First-principles data

Task: estimate the r2SCAN result for tetragonal UPAs (space group P4/nmm, no. 129).
Answer: net moment 0.58 μB per atom

Task: estimate the r²SCAN+D3(BJ) result for monoclinic C4H16Cl4FeN2 (space group P21/c, no. 14) (at 1.5 gigapascals).
Answer: theoretical band gap 0.93 eV

Q: What does PBEsol give for rhombohedral LiIrSi2O6 (space group R3, no. 146)?
A: The elastic constant C33 is 346.6 GPa, the elastic constant C44 is 96.65 GPa, the Poisson's ratio (Hill average) is 0.294, the longitudinal speed of sound in a polycrystal is 7.252 km/s, the transverse speed of sound in a polycrystal is 3.915 km/s and the elastic Debye temperature is 635.9 K.

Task: estimate the mBEEF result for hexagonal NbS2 (niobium disulfide) (space group P63/mmc, no. 194).
Answer: density of states within about 0.4 eV of the Fermi level 0.577 states/eV per atom

Q: What does MACE-MPA-0 (machine-learned potential) give for tetragonal Fe4PtPd2Ni3 (space group P4mm, no. 99)?
A: The energy of formation is -0.04 eV per atom.

Task: estimate the HSE06 result for A-type yttrium oxide (space group P-3m1, no. 164) (uniaxially strained by -3.6% along [1-100], zero transverse strain).
Answer: theoretical band gap 5.90 eV
Experiment gives unstrained Y2O3 (Ia-3) a band gap of 5.6 eV (approximate value).

Task: estimate the SevenNet-l3i5 (machine-learned potential) result for Fe3PtNi2 (space group P3m1).
Answer: volume 11.5 Å³ per atom

Q: What does HSE06 give for hexagonal ZnSnSSe (space group P63mc, no. 186) (biaxially strained by +1% in the (0001) plane, cell otherwise fixed)?
A: The theoretical band gap is 1.33 eV.

Task: estimate the AM05 result for orthorhombic GeSb (germanium antimonide) (space group Pmna, no. 53).
Answer: density of states within about 0.4 eV of the Fermi level 0.440 states/eV per atom

Task: estimate the r2SCAN result for orthorhombic LiTaS3 (space group Pnma, no. 62).
Answer: hole mass (harmonic mean over directions) 0.926 m_e

Q: What does evGW0@r²SCAN give for Pb2GeF8 (space group C2/m)?
A: The theoretical band gap is 7.81 eV.

Task: estimate the r2SCAN result for cubic BaSrScFeO6 (space group F-43m, no. 216) (at the lattice parameters of BaSrLaFeO6).
Answer: net moment 0.30 μB per atom

Q: What does SCAN give for orthorhombic Ag3Sn (space group Imm2, no. 44)?
A: The density of states within about 0.2 eV of the Fermi level is 0.271 states/eV per atom and the mean Fermi velocity is 10.44 10⁵ m/s.

Q: What does PBEsol give for UReB3 (space group P63/mmc)?
A: The density of states within about 0.2 eV of the Fermi level is 0.694 states/eV per atom.

Task: estimate the PBEsol result for orthorhombic MgGa2SiN4 (space group Pmm2, no. 25).
Answer: bulk modulus 176 GPa

Task: estimate the PBEsol+DMFT result for monoclinic Mn2SiGe (space group P21, no. 4) ((001) biaxial strain, ε = +0.8%).
Answer: largest lasting moment of a d shell in the paramagnet 0.893 μB, largest instantaneous moment of a d shell 2.086 μB and mass enhancement of the quasiparticles 2.080